Computed values

TiNbAlC (space group P-3m1, No. 164), neutral vacant carbon site (next to 6 Ti), 32-atom supercell; DFT (r2SCAN); density of states within about 0.4 eV of the Fermi level: 0.415 states/eV per atom
Hf₃Co₂NiSi₃ (space group P3m1, No. 156), neutral silicon self-interstitial, 36-site supercell, all Δμ = 0 relative to the elemental phases; DFT (r2SCAN); formation energy: -1.05 eV